Q: What does r²SCAN give for RaSnF6 (R-3) (at 3 GPa)?
A: The volumetric strain is -5.986 %.

Task: estimate the r²SCAN result for Ga4PAsSb2 (R3m) (at 3 GPa).
Answer: volumetric strain -4.245 %

Q: What does r²SCAN give for HfMnAu4 (P4/mmm) (at 8 GPa)?
A: The volumetric strain is -4.664 %.

Q: What does r²SCAN give for ordered Mg0.4Zn0.6O (I-4m2) (at 3 GPa)?
A: The volumetric strain is -2.016 %.

Q: What does r2SCAN+rVV10 give for Cu2CrS4 (I-42m) (at 4 GPa)?
A: The volumetric strain is -9.069 %.

Q: What does HSE give for Cd3ZnS2Te2 (P3m1) (at 1.5 GPa)?
A: The volumetric strain is -2.810 %.

Task: estimate the GGA-PBEsol result for Ga3NAs2 (P3m1) (at 1.5 GPa).
Answer: volumetric strain -1.716 %

Task: estimate the HSE06+D3 result for CS14 (R-3m) (at 1.5 GPa).
Answer: volumetric strain -14.07 %

Q: What does HSE give for HgZn4Te5 (I-4m2) (at 4 GPa)?
A: The volumetric strain is -7.077 %.

Q: What does r²SCAN give for Ge3Si2C (I-4m2) (at 2.5 GPa)?
A: The volumetric strain is -2.319 %.

Q: What does r²SCAN give for Mg2SnSiN4 (I-42m) (at 20 GPa)?
A: The volumetric strain is -9.367 %.

Q: What does r²SCAN give for ordered Ga0.5Al0.5N (P4/nmm) (at 2.5 GPa)?
A: The volumetric strain is -0.936 %.

Q: What does HSE give for Mg2HgZn2Te5 (R3m) (at 0.5 GPa)?
A: The volumetric strain is -1.178 %.

Q: What does r²SCAN give for IGZO (R3m) (at 4 GPa)?
A: The volumetric strain is -2.101 %.

Task: estimate the r²SCAN result for ordered Ga0.4Al0.6P (R3m) (at 1 GPa).
Answer: volumetric strain -1.087 %

Q: What does HSE give for MgCd3S3Se (P3m1) (at 4 GPa)?
A: The volumetric strain is -6.040 %.